Computed values

Compound  Space group  Case  Functional  Remark  Energy relative to the Fmm2 ordering [meV/atom]
Ag2HgSnS2Se2  C2  -  r²SCAN+D3(BJ)  doubtful: it includes the strain energy of another functional's geometry  0.064
CuAu3Ag2In4Sn2  Pmm2  -  r²SCAN+SOC  doubtful: it includes the strain energy of another functional's geometry  2.712
Ir$_{2}$Pd$_{2}$CoNi$_{3}$Si$_{4}$  Fmm2  ordered, space group C2  BEEF-vdW  doubtful: it includes the strain energy of another functional's geometry  -0.237
Li2CdGeSe2Te2  Aem2  -  LDA  doubtful: it includes the strain energy of another functional's geometry  84.06
In2Ga2Te3S  Cmcm  -  PBEsol  -  1.008
Ag$_{2}$HgSiSe$_{2}$Te$_{2}$  Cm  Cm ordering, 50% unlike pairs  r²SCAN  -  -0.096
PbHg3S2Se2  Pmm2  Aem2 order  PBEsol  -  -1.888
Ag2SbGaTe4  Aem2  -  rMS-RPBEl  doubtful: it includes the strain energy of another functional's geometry  22.57